Within r²SCAN, SrAgTe2S4 [I-42m] is found to have a centroid of the occupied S 3p PDOS (EF = 0) of -3.07 eV.

Sn2Se3 [No. 62] was studied in r2SCAN+rVV10, where its hole effective mass along the a axis equals 0.83 m₀, its hole effective mass along c equals 0.99 m₀ and its hole effective mass along the b axis equals 1.0 m₀.